DFT results

compound & functional & interfacial cleavage energy [J/m²] & adhesion work (no more than twice the surface energy of the metal) [J/m²] & contact angle θ [deg] & interlayer distance at the interface [angstrom] \\
\hline
interface between Os (0001) and N-ended TaN (10−12) (tungsten carbide structure) & r2SCAN+rVV10 & 3.08 & 3.08 & 99 & 1.66 \\